DFT results

crystal; symmetry; functional; Ti–neighbour distance averaged over the 6 closest atoms [Å]
TiSnF₈; Cmmm; PBE+D3(BJ); 1.902